First-principles data

When antisite C on the Si sublattice adjacent to antisite C on the Si sublattice (CSi–CSi) in zinc blende silicon carbide (polytype 3C, defect charge +1, total spin 1/2, point group close to Cs) is calculated with HSE06 hybrid DFT, the total carbon spin population is 0.94 electrons and the total silicon spin population is 0.06 electrons.